1. TlSbSe2 [P-1, no. 2]: r2SCAN+rVV10 modulus of elasticity in shear 11 GPa, E 29 GPa
2. YBi2O4Br [P4/mmm]: PBE modulus of elasticity in shear 34 GPa, E 88 GPa
3. NaMn2P2 [I4/mmm, no. 139]: r²SCAN modulus of elasticity in shear 33 GPa, E 75 GPa
4. BaNbO2(OH)3 [P1, no. 1]: r2SCAN+rVV10 modulus of elasticity in shear 38 GPa, E 94 GPa